Computed values

crystal  symmetry  system  functional  remark  E − E(P1 order, 67% unlike pairs) [meV per atom]
CdAg2GeTe3S  Cm, #8  Cm ordered phase, 67% dissimilar pairs  HSE06  -  8.333
ordered InAs0.4P0.4Sb0.2  P1, #1  P1 ordered phase, 56% dissimilar pairs  r²SCANh  doubtful: it includes the strain energy of another functional's geometry  1.537